Computed values

amorphous HfO2 with 6.7 OH per nm², H2O adsorbed on a full inhibitor layer of trimethoxy(phenyl)silane (bound by SiPh(OMe)3 + H* → SiC8H11O2* + CH4O; 2.5 per nm²), 1.19 nm² cell, gas at 10 Pa / transition-state theory on HSE06-D3(BJ)//r²SCAN+rVV10 (remark: r2SCAN+rVV10 missed its lab check on layers' densities and losses; one patch of a glass that a learned potential made) / log10 of the equilibrium fractional coverage by the intact molecule, ignoring reactions (250 °C): -6.8